Calculated properties

Within DFT-HSE06, the H–Ta complex (H_i–Ta_Hf) in HfO2 (Pca21) is found to have a binding energy (positive if they attract) (Ta_Hf(+1) + H_i(+1) → Ta_Hf–H_i(+2)) of -0.15 eV, a binding energy (positive if they attract) (Ta_Hf(+1) + H_i(-1) → Ta_Hf–H_i(0)) of 0.45 eV, a binding energy (positive if they attract) (Ta_Hf(0) + H_i(-1) → Ta_Hf–H_i(-1)) of 0.29 eV, a binding energy (positive if they attract) (Ta_Hf(-1) + H_i(-1) → Ta_Hf–H_i(-2)) of 0.31 eV and a binding energy (positive if they attract) (Ta_Hf(-2) + H_i(-1) → Ta_Hf–H_i(-3)) of 0.48 eV.